DFT results

| Formula | Symmetry | Case | Method | Result | experimental value |
|---|---|---|---|---|---|
| monoclinic ZnCdMgO₃(010) surface | #8 | 6.6 Å film | r2SCAN+D3(BJ) | ionization energy 5.89 eV | - |
| hexagonal GaInSe₂ | #187 | Pb_In center, 1 in 8 | PBE+D3(BJ) | length of lattice vector a 3.910 Å; cell length c 16.48 Å; doped-site bond distance d_avg, averaged over the 4 nearest neighbours 2.834 Å; change in average atomic volume 1.135 % | - |
| trigonal yttrium fluoride(101̄0) surface | #164 | 13.6 Å film | GGA-PBE | E_vac − E_CBM 1.54 eV | - |
| TaNbAsP | Imm2 | (010) surface, 5.1 Å film | GGA-PBE | workfunction 4.53 eV | - |
| zinc-blende ZnS | #216 | N_S center, 25% N | PW91 | theoretical width of the largest electronic gap close to EF 1.560 eV; theoretical ε(lowest unoccupied) − ε(highest occupied) 0.000 eV | undoped ZnS (zincblende, F-43m): band gap = 3.54 eV (300 K, direct) |
| rhombohedral Cd₆SSe₅ | #146 | Cu_Cd center (site 1 of 4), 1 in 12 | r²SCAN | ΔE_sub 1.82 eV | - |
| L11 CuPt(112̄0) surface | - | 9.6 Å film | GGA-PBE | specific surface energy 1.84 J/m^2 | - |
| rock-salt zirconium nitride | - | As_N center, 1 in 16 | GGA-PBEsol | ΔE_sub 4.92 eV | - |
| MgZnO2 | P3m1 | neutral Mg-on-Zn antisite, 36-atom cell, from the pure elements | PET-OMat-S+D3(BJ) (machine-learned potential) | formation energy -2.52 eV | - |
| rosiaite (lead metaantimonate) | - | (112̄0) surface plane, 8.1 Å film | HSE06@PBE | E_vac − E_CBM 4.68 eV | - |
| hexagonal CoIrMn₂Ge₂ | #187 | Cu_Ir center, 1 in 6 | PET-OMat-S (machine-learned potential) | ΔE_sub 0.51 eV | - |
| cubic dipotassium sodium hexafluoroaluminate(110) surface | #225 | 11.5 Å film | r²SCAN | ionization energy 7.87 eV | - |